compound  space group  theory  result
Mg3MnBr8  R-3m  r2SCAN+U+rVV10 shifted to the HSE06 gap  refractive index at 589 nm (across c) 1.90; refractive index at 589 nm (along c) 1.86
V(BF4)2  C2/m  r2SCAN+U+rVV10 shifted to the HSE06 gap  refractive index at 589 nm (along b) 1.39; refractive index at 589 nm (at 47° from c) 1.40; refractive index at 589 nm (at 34° from a) 1.42
Ba3Ce2ZrAs6  C2/m  r2SCAN+rVV10 shifted to the HSE06 gap  refractive index at 589 nm (along b) 3.06; refractive index at 589 nm (along a) 3.12; refractive index at 589 nm (perpendicular to the ab plane) 3.23
AgBiW2O8  C2/m  r2SCAN shifted to the HSE06 gap  refractive index at 589 nm (along b) 2.29; refractive index at 589 nm (at 25° from c) 2.31; refractive index at 589 nm (at 13° from a) 2.42
AgScO2  P63/mmc  r2SCAN shifted to the HSE06 gap  refractive index at 589 nm (across c) 2.31; refractive index at 589 nm (along c) 2.20
PmCrWO6  P-31c  r2SCAN+U shifted to the HSE06 gap  refractive index at 589 nm (across c) 2.21; refractive index at 589 nm (along c) 2.12
Na3GaCr2S6  C2/m  r2SCAN shifted to the HSE06 gap  refractive index at 589 nm (perpendicular to the ab plane) 2.50; refractive index at 589 nm (at 35° from a) 2.85; refractive index at 589 nm (at 35° from b) 2.86
FrCuF3  P4/mbm  r2SCAN shifted to the HSE06 gap  refractive index at 589 nm (across c) 1.59; refractive index at 589 nm (along c) 1.73
BaSc2Se4  Pnma  r2SCAN+rVV10 shifted to the HSE06 gap  refractive index at 589 nm (along a) 2.93; refractive index at 589 nm (along b) 3.05; refractive index at 589 nm (along c) 3.01
Sr3Fe2MoO9  P-3m1  r2SCAN+U shifted to the HSE06 gap  refractive index at 589 nm (across c) 2.38; refractive index at 589 nm (along c) 2.37
FrRbSnO3  C2/c  r2SCAN shifted to the HSE06 gap  refractive index at 589 nm (at 3° from a) 1.80; refractive index at 589 nm (along b) 1.84; refractive index at 589 nm (nearly perpendicular to the ab plane) 1.86
FrNdSe2  R-3m  r2SCAN+rVV10 shifted to the HSE06 gap  refractive index at 589 nm (across c) 2.50; refractive index at 589 nm (along c) 2.41
Sr2AlGeP  P21/m  r2SCAN+rVV10 shifted to the HSE06 gap  refractive index at 589 nm (along b) 3.23; refractive index at 589 nm (nearly perpendicular to the ab plane) 3.40; refractive index at 589 nm (at 7° from a) 3.85
Y2Se3  P21/m  r2SCAN+rVV10 shifted to the HSE06 gap  refractive index at 589 nm (at 35° from c) 2.61; refractive index at 589 nm (at 45° from a) 2.72; refractive index at 589 nm (along b) 2.77
Rb3AmF8  I4/mmm  r2SCAN shifted to the HSE06 gap  refractive index at 589 nm (across c) 1.61; refractive index at 589 nm (along c) 1.64
RbMoO2F3  Imma  r2SCAN shifted to the HSE06 gap  refractive index at 589 nm (along a) 1.84; refractive index at 589 nm (along b) 1.58; refractive index at 589 nm (along c) 1.69